Simulation summary

Within LAK on r²SCAN geometries, an O atom (bonded to 2 In and 1 Zn; 3.99 Å from the defect) at an O vacancy (charge +2; the missing O was bonded to 1 In, 1 Ga and 1 Zn; nearest metals Zn at 2.1 Å, In at 2.5 Å, Ga at 3.0 Å, Ga at 3.1 Å and Ga at 3.5 Å) in a-InGaZnO4 cooled at a rate of 270 × 10¹² K/s (remark: such values missed their lab check; a learned potential made the glass) is found to have a quadrupole coupling C_Q of ¹⁷O of 4.71 MHz.